Compound, Symmetry, Method, Remark, ΔE_mix vs. C2/m Ba2Cu2HfS5 and C2/m Ba2Cu2HfSe5 [meV/atom]
monoclinic Ba2Cu2HfSeS4, C2/m, WC, doubtful: it includes the strain energy of another functional's geometry, 12.97
monoclinic Ba2Cu2HfSe3S2, C2/m, WC, doubtful: it includes the strain energy of another functional's geometry, 3.190